Relaxed structures from a DFT study of these cases:
- a regular Si-Si bond with added H near the interface of SiO2 on Si0.75Ge0.25(001) strained to Si
- a regular Si-Si bond near the interface of SiO2 on Si0.75Ge0.25(001) strained to Si

They can include metastable forms and reference structures, such as a clean host or a free molecule. Learned potentials proposed many of the starting structures, and made any amorphous part.

A periodic cell (Ge20H7O69Si113, charge -1), relaxed in r2SCAN:
209
Lattice="10.8886 0 0 0 10.8886 0 0.5327 0.1803 30.2467" pbc="T T T"
O 2.815 8.207 0.139
O 8.329 2.716 0.241
Si 4.408 4.121 0.638
Si 1.657 7.112 0.588
Si 3.94 9.328 0.616
Si 1.284 1.298 0.708
Si 9.148 9.113 0.742
Si 7.253 1.572 0.76
Si 9.44 3.79 0.832
Si 7.455 7.39 0.754
Si 2.812 5.424 1.838
Si 5.581 8.214 1.935
Si 2.83 0.051 1.958
Si 8.321 5.535 1.962
Si 0.099 8.213 1.962
Si 5.687 2.777 2.052
Si 8.295 10.859 2.091
Si 0.046 2.622 2.175
Si 4.214 1.414 3.32
Si 1.5 4.085 3.315
Si 4.203 6.786 3.252
Si 1.474 9.566 3.336
Si 7 4.162 3.395
Si 9.7 6.817 3.371
Si 6.851 9.562 3.403
Si 9.614 1.29 3.517
Si 2.87 8.183 4.649
Si 2.874 2.771 4.704
Ge 5.532 5.458 4.74
Si 8.295 8.198 4.705
Ge 5.507 0.034 4.785
Si 8.31 2.768 4.778
Ge 0.139 5.424 4.758
Ge 0.128 10.832 4.836
Ge 1.519 1.409 6.149
Ge 1.534 6.849 6.128
Ge 6.942 6.852 6.143
Si 4.152 9.512 6.137
Ge 6.926 1.423 6.174
Si 4.187 4.09 6.152
Si 9.66 4.073 6.177
Si 9.609 9.489 6.183
Si 5.542 2.77 7.548
Si 8.3 5.442 7.521
Si 2.865 5.457 7.537
Si 5.541 8.207 7.525
Si 10.999 8.168 7.53
Si 2.843 10.886 7.531
Si 8.291 10.897 7.54
Si 11.011 2.739 7.554
Si 4.183 1.393 8.876
Si 9.631 1.384 8.912
Si 1.507 4.082 8.893
Si 6.942 4.096 8.899
Si 4.199 6.843 8.906
Si 9.647 6.805 8.883
Si 1.47 9.532 8.887
Si 6.915 9.548 8.891
Si 8.29 8.178 10.223
Si 2.872 2.75 10.273
Si 8.288 2.754 10.292
Ge 10.997 5.416 10.273
Ge 5.565 5.453 10.291
Si 2.843 8.213 10.27
Ge 5.528 10.92 10.272
Ge 10.987 10.88 10.295
Si 9.591 9.491 11.648
Ge 1.523 1.385 11.688
Ge 6.891 1.422 11.717
Si 4.21 4.08 11.693
Si 9.643 4.073 11.701
Ge 1.502 6.812 11.673
Ge 6.968 6.845 11.7
Si 4.154 9.583 11.677
Si 10.94 8.137 13.009
Si 5.544 8.252 12.995
Si 8.237 10.842 13.012
Si 11.02 2.733 13.055
Si 2.897 5.447 13.063
Si 8.322 5.437 13.099
Si 2.834 10.897 13.134
Si 5.519 2.786 13.163
Si 9.612 1.307 14.291
Si 1.368 9.483 14.348
Si 1.527 4.089 14.405
Si 4.249 6.905 14.37
Si 6.862 9.543 14.434
Si 4.137 1.437 14.549
Si 6.963 4.131 14.506
Si 9.633 6.83 14.476
Si 8.374 2.677 15.726
Si 2.785 8.192 15.682
Si 10.878 10.833 15.719
Ge 11.065 5.46 15.806
Ge 5.732 5.722 15.826
Si 8.24 8.205 15.797
Ge 5.544 10.945 15.889
Si 2.956 2.968 15.952
O 1.337 0.736 16.275
H 10.173 1.099 16.914
Si 10.128 3.627 16.951
Si 7.276 1.154 17.143
Si 4.164 4.59 17.068
Si 1.806 6.604 17.1
Si 3.952 9.616 17.093
Si 9.374 9.736 17.095
Si 0.731 1.859 17.359
O 2.221 2.642 17.406
Ge 6.92 7.143 17.482
O 3.013 5.628 17.639
O 8.238 10.809 17.645
H 3.058 10.514 17.871
O 5.002 3.989 18.336
H 9.695 3.967 18.325
O 1.094 7.244 18.423
O 9.947 8.966 18.441
O 6.772 1.995 18.457
Si 5.336 8.543 18.589
O 0.524 1.219 18.853
Si 6.297 3.404 19.095
O 7.541 4.454 19.154
O 9.593 6.408 19.19
Si 10.619 7.677 19.163
Si 8.011 6.009 19.356
O 5.931 9.831 19.45
O 4.737 7.527 19.752
Si 10.97 1.22 20.377
O 5.811 3.128 20.601
O 9.357 1.119 20.666
O 11.042 8.127 20.664
Si 5.647 10.396 20.94
O 4.662 0.783 21.019
O 0.607 2.591 21.034
O 7.748 6.327 20.951
O 0.725 10.764 21.043
O 3.23 2.935 21.27
Si 4.561 7.667 21.356
Si 4.705 2.339 21.464
Si 10.942 9.417 21.633
O 7.052 10.874 21.559
O 1.594 4.956 21.663
O 3.04 7.264 21.738
Si 8.611 0.235 21.809
Si 1.769 3.334 21.847
O 4.937 9.192 21.778
O 9.361 9.691 21.898
O 5.52 6.666 22.183
Si 7.019 6.11 22.382
Si 2.348 6.062 22.566
O 7.002 4.553 22.853
O 5.217 2.53 22.997
O 0.792 9.118 23.034
O 8.751 0.984 23.234
O 3.505 5.239 23.349
O 1.558 2.851 23.375
O 7.698 6.966 23.588
O 1.376 6.662 23.705
Si 6.222 3.502 23.817
H 2.05 3.275 24.085
Si 0.67 8.023 24.204
O 10.026 7.688 24.495
Si 8.12 1.215 24.691
O 7.229 2.566 24.666
O 5.373 4.365 24.899
Si 3.956 5.128 24.883
Si 8.571 7.204 24.926
O 7.223 10.805 25.126
O 4.082 6.589 25.549
O 1.338 8.585 25.549
O 2.784 4.23 25.567
O 9.356 1.444 25.713
O 8.682 5.8 25.746
O 7.966 8.367 25.893
O 5.453 8.853 25.945
Si 6.905 9.57 26.135
H 2.813 10.584 26.053
O 0.772 2.717 26.392
Si 4.566 7.678 26.645
Si 2.145 9.429 26.663
Si 10.168 2.242 26.851
Si 2.051 3.587 26.853
O 9.351 3.605 27.205
Si 8.964 5.183 27.216
O 3.267 8.41 27.283
O 3.123 2.626 27.582
O 6.946 10.205 27.635
O 5.289 4.173 27.654
O 1.647 4.802 27.83
O 5.427 6.854 27.756
O 1.113 9.968 27.792
O 10.188 6.03 27.892
O 5.384 1.464 27.962
O 10.355 1.192 28.079
O 7.613 5.356 28.081
Si 4.578 2.834 28.251
Si 6.028 5.461 28.335
Si 6.166 0.246 28.708
Si 0.578 5.552 28.778
Si 11.029 10.782 28.795
O 9.92 9.763 29.407
O 1.366 6.766 29.5
O 5.112 10.204 29.517
H 7.707 7.34 29.564
O 7.228 0.949 29.696
O 4.432 3.126 29.839
O 10.905 4.482 29.841
O 5.758 5.386 29.937
H 2.341 2.431 29.973
O 0.957 0.373 30.099

A periodic cell (Ge20H7O69Si113, charge -1), relaxed in r2SCAN:
209
Lattice="10.8886 0 0 0 10.8886 0 0.5327 0.1803 30.2467" pbc="T T T"
O 2.82 8.221 0.121
O 8.334 2.739 0.235
Si 1.658 7.131 0.57
Si 3.938 9.345 0.605
Si 1.28 1.319 0.699
Si 4.416 4.13 0.651
Si 7.465 7.401 0.743
Si 9.156 9.121 0.736
Si 7.261 1.595 0.756
Si 9.442 3.808 0.837
Si 2.817 5.443 1.821
Si 2.835 0.07 1.941
Si 5.592 8.234 1.913
Si 8.331 5.555 1.959
Si 0.115 8.231 1.95
Si 5.706 2.795 2.055
Si 8.312 10.878 2.071
Si 0.058 2.645 2.169
Si 4.219 6.803 3.227
Si 4.231 1.426 3.3
Si 1.518 4.106 3.299
Si 1.492 9.582 3.319
Si 7.021 4.18 3.389
Si 9.724 6.834 3.355
Si 6.871 9.582 3.376
Si 9.63 1.304 3.498
Si 2.896 8.202 4.625
Si 2.902 2.793 4.676
Ge 0.166 5.446 4.739
Ge 5.554 5.484 4.717
Si 8.328 8.228 4.674
Ge 5.533 0.053 4.76
Si 8.338 2.785 4.76
Ge 0.151 10.854 4.81
Ge 1.55 1.429 6.108
Ge 6.957 1.438 6.149
Si 4.218 4.107 6.123
Si 9.693 4.091 6.15
Ge 1.567 6.866 6.104
Ge 6.98 6.881 6.096
Si 4.186 9.528 6.106
Si 9.645 9.513 6.16
Si 0.167 2.759 7.515
Si 5.579 2.792 7.516
Si 2.906 5.477 7.508
Si 8.338 5.479 7.472
Si 0.154 8.193 7.5
Si 5.591 8.229 7.482
Si 2.875 10.908 7.483
Si 8.331 10.922 7.514
Si 4.213 1.407 8.825
Si 6.986 4.139 8.841
Si 9.686 6.832 8.84
Si 1.53 9.549 8.85
Si 9.684 1.411 8.873
Si 1.548 4.099 8.856
Si 4.264 6.858 8.857
Si 6.962 9.563 8.855
Si 2.915 2.765 10.228
Si 8.358 2.829 10.214
Ge 11.051 5.454 10.221
Si 2.937 8.238 10.213
Si 8.331 8.187 10.194
Ge 5.567 10.943 10.209
Ge 11.03 10.884 10.247
Ge 5.616 5.472 10.258
Ge 1.571 1.388 11.631
Ge 6.932 1.504 11.574
Si 4.252 4.096 11.648
Ge 1.601 6.833 11.589
Si 9.641 9.498 11.607
Si 4.26 9.574 11.646
Si 9.692 4.142 11.66
Ge 7.017 6.852 11.686
Si 8.244 10.926 12.845
Si 11.045 8.131 12.927
Si 11.077 2.779 12.961
Si 2.97 5.478 13.018
Si 5.638 8.26 13.026
Si 2.931 10.908 13.049
Si 5.606 2.825 13.084
Si 8.383 5.485 13.111
Si 9.625 1.373 14.123
Si 1.589 4.094 14.325
Si 1.507 9.474 14.259
Si 4.273 1.408 14.432
Si 4.312 6.889 14.387
Si 7.018 9.627 14.357
Si 6.999 4.155 14.498
Si 9.756 6.879 14.452
Si 10.605 10.513 15.296
Si 8.927 8.835 15.487
Si 8.331 2.573 15.662
Si 2.766 8.107 15.691
Si 2.979 2.836 15.783
Ge 11.075 5.351 15.784
Ge 5.801 5.742 15.891
Ge 5.574 10.877 15.851
O 11.031 0.242 16.761
O 2.098 2.006 16.915
Si 10.043 3.51 16.911
Si 4.184 4.47 17.025
Si 3.936 9.569 17.036
Si 1.783 6.473 17.131
Si 7.256 1.07 17.165
Si 0.567 1.682 17.368
O 2.995 5.465 17.578
Ge 6.892 7.219 17.703
H 3.003 10.535 17.677
O 8.206 10.757 17.723
Si 8.53 9.11 17.823
O 4.952 3.861 18.331
H 9.603 3.913 18.262
O 10.077 8.704 18.301
O 6.793 1.98 18.441
O 1.124 6.969 18.535
Si 5.148 8.49 18.686
O 0.481 1.445 18.959
Si 6.254 3.337 19.13
Si 10.63 7.48 19.201
H 7.934 8.922 19.219
O 7.457 4.421 19.251
O 9.555 6.253 19.271
Si 7.943 5.976 19.483
O 5.643 9.843 19.515
O 4.387 7.569 19.821
Si 10.895 1.194 20.458
O 5.733 2.995 20.612
O 9.279 1.058 20.68
O 11.007 8.021 20.689
Si 5.52 10.335 21.046
O 0.65 10.675 20.974
O 7.784 6.28 21.093
O 4.537 0.713 21.215
O 0.515 2.478 21.276
O 3.15 2.908 21.297
Si 4.414 7.62 21.434
Si 4.617 2.294 21.534
Si 10.887 9.335 21.617
O 6.976 10.791 21.563
Si 8.535 0.157 21.814
O 1.493 4.878 21.808
O 2.914 7.234 21.899
O 4.885 9.105 21.906
O 9.31 9.626 21.898
Si 1.72 3.261 21.984
O 5.426 6.556 22.11
Si 6.93 6.074 22.44
Si 2.243 6.004 22.691
O 6.95 4.513 22.894
O 0.747 9.065 23.026
O 5.125 2.545 23.057
O 8.687 0.922 23.232
O 3.446 5.201 23.425
O 1.637 2.761 23.516
O 7.494 6.957 23.687
O 1.267 6.603 23.83
Si 6.172 3.476 23.864
H 2.15 3.209 24.195
Si 0.561 8.002 24.222
O 9.89 7.71 24.416
Si 8.091 1.182 24.698
O 7.181 2.519 24.683
Si 3.941 5.112 24.945
Si 8.477 7.194 24.946
O 5.361 4.36 24.957
O 7.21 10.771 25.15
O 2.788 4.203 25.635
O 4.066 6.588 25.575
O 1.176 8.582 25.588
O 9.342 1.448 25.696
O 8.673 5.786 25.741
O 7.918 8.333 25.966
O 5.412 8.871 25.991
H 2.747 10.537 25.955
Si 6.878 9.558 26.175
O 0.744 2.718 26.44
Si 2.072 9.427 26.634
Si 4.519 7.69 26.669
Si 10.129 2.243 26.856
Si 2.026 3.575 26.907
O 9.306 3.601 27.211
Si 8.935 5.183 27.217
O 3.192 8.407 27.259
O 3.09 2.612 27.646
O 5.236 4.199 27.676
O 6.943 10.217 27.661
O 5.372 6.877 27.796
O 1.109 10.028 27.788
O 1.636 4.817 27.851
O 10.161 6.027 27.897
O 5.385 1.49 27.956
O 10.29 1.195 28.088
O 7.574 5.376 28.063
Si 4.56 2.842 28.274
Si 5.995 5.481 28.345
Si 6.158 0.273 28.713
Si 0.56 5.574 28.782
Si 11.005 10.805 28.796
O 9.921 9.756 29.398
O 1.344 6.798 29.49
O 5.093 10.236 29.509
H 7.732 7.342 29.552
O 7.217 0.975 29.701
O 4.447 3.119 29.867
O 10.908 4.503 29.852
H 2.338 2.447 29.963
O 5.763 5.395 29.952
O 0.922 0.408 30.103

A periodic cell (Ge20H7O69Si113, charge -1), relaxed in r2SCAN:
209
Lattice="10.8886 0 0 0 10.8886 0 0.5327 0.1803 30.2467" pbc="T T T"
O 2.821 8.213 0.141
O 8.332 2.724 0.242
Si 4.419 4.121 0.635
Si 1.664 7.118 0.59
Si 3.944 9.334 0.62
Si 1.291 1.301 0.703
Si 9.157 9.115 0.747
Si 7.259 1.576 0.76
Si 9.443 3.795 0.837
Si 7.463 7.395 0.755
Si 2.823 5.427 1.833
Si 5.589 8.222 1.933
Si 2.837 0.058 1.959
Si 8.328 5.542 1.966
Si 0.11 8.218 1.966
Si 5.696 2.782 2.054
Si 8.304 10.864 2.089
Si 0.054 2.626 2.17
Si 4.212 6.792 3.247
Si 4.225 1.419 3.321
Si 1.511 4.088 3.309
Si 1.484 9.573 3.336
Si 7.009 4.168 3.396
Si 9.711 6.822 3.372
Si 6.862 9.568 3.401
Si 9.622 1.298 3.511
Si 2.883 8.19 4.645
Si 2.886 2.78 4.702
Ge 5.542 5.468 4.735
Si 8.309 8.206 4.704
Ge 5.521 0.04 4.784
Si 8.323 2.775 4.776
Ge 0.153 5.429 4.755
Ge 0.138 10.845 4.826
Ge 1.53 1.416 6.142
Si 4.2 4.1 6.147
Ge 1.548 6.856 6.123
Ge 6.955 6.859 6.136
Si 4.167 9.517 6.133
Ge 6.943 1.429 6.172
Si 9.674 4.079 6.173
Si 9.626 9.504 6.175
Si 5.559 2.78 7.54
Si 2.882 5.469 7.535
Si 8.315 5.452 7.512
Si 5.558 8.213 7.522
Si 11.019 8.186 7.519
Si 2.857 10.895 7.522
Si 8.311 10.906 7.539
Si 0.139 2.746 7.551
Si 4.195 1.404 8.859
Si 9.654 1.39 8.913
Si 1.521 4.095 8.885
Si 6.961 4.104 8.892
Si 9.658 6.83 8.858
Si 4.219 6.85 8.907
Si 1.498 9.536 8.885
Si 6.932 9.555 8.884
Ge 11.011 5.451 10.242
Si 8.303 8.183 10.218
Si 2.891 2.762 10.259
Si 8.311 2.768 10.286
Ge 5.587 5.458 10.289
Si 2.877 8.226 10.278
Ge 5.539 10.932 10.252
Ge 11.013 10.88 10.291
Si 9.612 9.491 11.638
Ge 1.554 1.393 11.674
Ge 6.902 1.428 11.694
Si 4.227 4.086 11.688
Si 9.66 4.122 11.67
Ge 1.524 6.82 11.663
Ge 6.982 6.851 11.704
Si 4.204 9.591 11.688
Si 11.046 2.783 12.983
Si 10.956 8.13 13.002
Si 5.591 8.266 13.029
Si 8.242 10.844 12.975
Si 2.927 5.466 13.057
Si 8.338 5.454 13.106
Si 2.885 10.92 13.129
Si 5.545 2.794 13.154
Si 9.623 1.37 14.165
Si 1.406 9.502 14.301
Si 1.564 4.076 14.367
Si 4.256 6.927 14.388
Si 6.956 4.152 14.51
Si 9.653 6.836 14.493
Si 6.969 9.518 14.463
Si 4.22 1.416 14.568
Si 10.778 10.775 15.503
Si 8.359 2.639 15.67
Si 2.764 8.199 15.708
Ge 11.086 5.415 15.769
Si 3.017 2.983 15.908
Ge 5.745 5.761 15.858
Si 8.395 8.264 15.897
Ge 5.63 10.895 15.909
O 0.96 0.863 16.319
Si 10.048 3.631 16.923
Si 4.153 4.631 17.074
Si 1.744 6.604 17.116
Si 4.003 9.587 17.1
Si 7.362 1.115 17.17
Si 9.583 9.732 17.341
Si 0.771 2.027 17.416
O 2.291 2.617 17.383
Ge 7.018 7.133 17.501
O 2.964 5.632 17.655
O 8.455 10.924 17.73
H 3.117 10.53 17.842
H 10.945 10.091 17.888
O 4.955 3.962 18.33
H 9.585 4.004 18.267
O 6.748 1.97 18.427
O 0.933 7.249 18.379
Si 5.389 8.504 18.608
O 9.445 8.608 18.647
O 0.345 1.427 18.849
Si 6.239 3.352 19.092
O 7.479 4.391 19.196
Si 10.473 7.517 19.246
Si 8.001 5.921 19.401
O 9.626 6.123 19.351
O 5.936 9.805 19.484
O 4.767 7.478 19.753
Si 10.866 1.219 20.388
O 5.735 3.056 20.587
O 9.263 1.108 20.694
O 11.005 8.023 20.704
O 0.629 10.698 20.889
O 4.6 0.727 21.044
O 7.674 6.313 20.965
Si 5.603 10.353 20.972
O 0.546 2.508 21.153
O 3.167 2.879 21.295
Si 4.532 7.614 21.352
Si 4.645 2.285 21.478
Si 10.887 9.373 21.581
O 6.985 10.842 21.637
O 1.531 4.898 21.705
O 3.003 7.193 21.679
Si 8.554 0.194 21.837
O 4.877 9.143 21.783
Si 1.723 3.281 21.916
O 9.312 9.653 21.875
O 5.471 6.637 22.228
Si 6.976 6.086 22.403
Si 2.298 6.035 22.557
O 6.965 4.52 22.849
O 5.175 2.498 23.002
O 0.764 9.157 22.989
O 8.746 0.931 23.263
O 3.455 5.226 23.357
O 1.56 2.816 23.452
O 7.672 6.937 23.601
O 1.343 6.693 23.677
Si 6.186 3.471 23.814
H 2.046 3.271 24.147
Si 0.645 8.064 24.165
O 9.999 7.735 24.466
Si 8.104 1.198 24.709
O 7.201 2.539 24.657
O 5.341 4.345 24.891
Si 3.933 5.122 24.883
Si 8.565 7.204 24.919
O 7.21 10.793 25.152
O 4.074 6.584 25.543
O 1.326 8.629 25.503
O 2.766 4.231 25.584
O 9.336 1.456 25.729
O 8.722 5.802 25.736
O 7.945 8.345 25.903
O 5.435 8.852 25.961
H 2.822 10.595 26.056
Si 6.893 9.555 26.153
O 0.762 2.716 26.419
Si 4.542 7.674 26.645
Si 2.131 9.442 26.641
Si 10.154 2.248 26.867
Si 2.045 3.584 26.874
O 9.343 3.614 27.221
Si 8.97 5.196 27.215
O 3.232 8.4 27.264
O 3.126 2.625 27.591
O 5.295 4.171 27.651
O 6.946 10.188 27.653
O 1.652 4.803 27.849
O 5.395 6.853 27.764
O 1.095 9.978 27.768
O 10.192 6.039 27.9
O 5.393 1.463 27.955
O 10.335 1.195 28.093
O 7.607 5.387 28.057
Si 4.586 2.832 28.249
Si 6.024 5.467 28.329
Si 6.169 0.248 28.712
Si 0.58 5.56 28.787
Si 11.027 10.786 28.792
O 9.928 9.761 29.411
O 1.367 6.776 29.505
O 5.106 10.217 29.521
H 7.717 7.344 29.565
O 7.23 0.954 29.697
O 4.448 3.123 29.838
O 10.907 4.491 29.848
O 5.771 5.383 29.934
H 2.352 2.439 29.975
O 0.975 0.374 30.085

A periodic cell (Ge20H7O69Si113, net moment 1 μB), relaxed in r2SCAN:
209
Lattice="10.8886 0 0 0 10.8886 0 0.5327 0.1803 30.2467" pbc="T T T"
O 2.815 8.215 0.13
O 8.332 2.731 0.238
Si 4.412 4.122 0.648
Si 1.654 7.123 0.571
Si 3.935 9.338 0.608
Si 1.277 1.312 0.705
Si 7.457 7.394 0.741
Si 9.148 9.115 0.733
Si 7.258 1.586 0.756
Si 9.441 3.802 0.83
Si 2.812 5.434 1.821
Si 2.829 0.061 1.947
Si 0.104 8.222 1.949
Si 5.585 8.225 1.917
Si 8.324 5.547 1.955
Si 5.698 2.785 2.054
Si 8.303 10.868 2.074
Si 0.052 2.64 2.171
Si 4.21 6.793 3.229
Si 4.224 1.418 3.304
Si 1.511 4.098 3.301
Si 1.48 9.573 3.32
Si 7.013 4.171 3.386
Si 9.713 6.826 3.355
Si 6.862 9.572 3.381
Si 9.622 1.296 3.498
Si 2.883 8.191 4.624
Si 2.891 2.783 4.68
Ge 0.153 5.436 4.74
Ge 5.542 5.47 4.716
Si 8.314 8.215 4.679
Ge 5.521 0.041 4.763
Si 8.326 2.775 4.759
Ge 0.137 10.841 4.812
Ge 1.535 1.416 6.109
Ge 6.944 1.428 6.149
Si 4.206 4.097 6.127
Si 9.679 4.079 6.15
Ge 1.553 6.856 6.104
Ge 6.963 6.866 6.1
Si 4.17 9.516 6.107
Si 9.63 9.5 6.166
Si 0.15 2.743 7.516
Si 5.565 2.778 7.519
Si 2.888 5.466 7.51
Si 8.32 5.461 7.473
Si 0.139 8.177 7.505
Si 5.569 8.213 7.484
Si 2.857 10.894 7.485
Si 8.313 10.91 7.517
Si 4.194 1.394 8.825
Si 6.97 4.122 8.849
Si 9.666 6.813 8.841
Si 9.668 1.396 8.879
Si 1.529 4.084 8.854
Si 4.241 6.848 8.864
Si 1.511 9.536 8.855
Si 6.939 9.549 8.854
Si 2.896 2.752 10.226
Si 8.338 2.806 10.227
Ge 11.022 5.426 10.222
Si 2.908 8.224 10.228
Si 8.31 8.175 10.187
Ge 5.536 10.921 10.21
Ge 5.598 5.46 10.258
Ge 11.015 10.871 10.255
Ge 1.555 1.378 11.636
Ge 6.908 1.47 11.575
Si 4.232 4.082 11.642
Ge 1.561 6.81 11.591
Si 9.618 9.482 11.605
Si 9.673 4.116 11.676
Ge 6.998 6.846 11.68
Si 4.23 9.564 11.662
Si 11.008 8.109 12.936
Si 8.22 10.898 12.856
Si 11.059 2.747 12.983
Si 2.936 5.457 13.01
Si 5.618 8.247 13.026
Si 5.581 2.798 13.071
Si 8.359 5.479 13.106
Si 2.9 10.904 13.072
Si 9.595 1.336 14.147
Si 1.572 4.077 14.334
Si 1.461 9.457 14.267
Si 4.263 1.404 14.449
Si 4.27 6.886 14.358
Si 6.98 9.614 14.383
Si 6.981 4.132 14.46
Si 9.734 6.841 14.481
Si 10.566 10.479 15.346
Si 8.823 8.746 15.584
Si 8.328 2.603 15.654
Si 2.754 8.111 15.683
Si 2.965 2.83 15.797
Ge 11.076 5.339 15.804
Ge 5.734 5.681 15.819
Ge 5.58 10.888 15.88
O 11.038 0.222 16.785
O 2.09 1.987 16.921
Si 10.043 3.503 16.93
Si 4.142 4.47 17.048
Si 3.905 9.59 17.031
Si 1.773 6.497 17.127
Si 7.26 1.144 17.166
Si 0.565 1.67 17.389
O 2.973 5.486 17.6
Ge 6.802 7.118 17.593
H 2.972 10.548 17.682
O 8.324 10.925 17.756
Si 8.681 9.326 17.867
H 9.607 3.904 18.283
O 6.757 2.015 18.446
O 4.947 3.917 18.351
O 1.115 7.061 18.505
O 10.146 8.909 18.474
Si 5.156 8.524 18.642
O 0.492 1.435 18.974
H 7.815 8.874 18.981
Si 6.252 3.382 19.137
O 7.479 4.449 19.21
O 9.542 6.379 19.202
Si 10.664 7.568 19.243
Si 7.956 6.003 19.435
O 5.708 9.843 19.476
O 4.506 7.536 19.785
Si 10.922 1.194 20.482
O 5.755 3.064 20.625
O 9.306 1.05 20.693
O 11.059 8.012 20.749
O 7.762 6.322 21.029
Si 5.553 10.35 21.011
O 0.686 10.678 20.996
O 4.599 0.749 21.152
O 0.539 2.488 21.28
O 3.173 2.911 21.293
Si 4.449 7.623 21.406
Si 4.647 2.32 21.53
O 7.014 10.763 21.539
Si 10.929 9.347 21.662
Si 8.563 0.15 21.831
O 1.516 4.883 21.801
O 2.945 7.221 21.828
O 4.872 9.131 21.845
O 9.342 9.618 21.898
Si 1.747 3.268 21.99
O 5.458 6.594 22.128
Si 6.963 6.096 22.422
Si 2.277 6.014 22.67
O 6.978 4.534 22.868
O 5.162 2.553 23.05
O 0.78 9.099 23.071
O 8.697 0.912 23.243
O 3.477 5.22 23.412
O 1.671 2.763 23.516
O 7.57 6.974 23.644
O 1.314 6.63 23.805
Si 6.204 3.499 23.854
H 2.166 3.216 24.206
Si 0.604 8.01 24.249
O 9.938 7.704 24.441
Si 8.099 1.19 24.709
O 7.216 2.545 24.669
O 5.388 4.385 24.939
Si 3.957 5.122 24.94
Si 8.51 7.203 24.943
O 7.198 10.793 25.154
O 2.808 4.199 25.62
O 4.062 6.591 25.583
O 1.225 8.567 25.616
O 9.352 1.44 25.703
O 8.667 5.794 25.74
O 7.935 8.354 25.937
O 5.424 8.862 25.978
H 2.766 10.546 25.988
Si 6.881 9.564 26.17
O 0.755 2.719 26.421
Si 4.536 7.689 26.676
Si 2.101 9.429 26.667
Si 10.145 2.243 26.855
Si 2.036 3.576 26.894
O 9.32 3.602 27.2
Si 8.941 5.181 27.214
O 3.225 8.415 27.29
O 3.094 2.612 27.638
O 5.244 4.19 27.671
O 6.941 10.207 27.661
O 1.638 4.818 27.836
O 5.396 6.869 27.791
O 1.121 10.019 27.811
O 10.165 6.028 27.892
O 5.384 1.48 27.955
O 10.314 1.2 28.089
O 7.585 5.361 28.069
Si 4.563 2.835 28.27
Si 6.005 5.47 28.345
Si 6.157 0.265 28.713
Si 0.563 5.567 28.775
Si 11.009 10.803 28.805
O 9.914 9.759 29.399
O 1.347 6.787 29.491
O 5.093 10.229 29.515
H 7.717 7.336 29.552
O 7.217 0.966 29.701
O 10.907 4.495 29.843
O 4.444 3.113 29.863
H 2.337 2.435 29.964
O 5.763 5.386 29.951
O 0.913 0.398 30.123
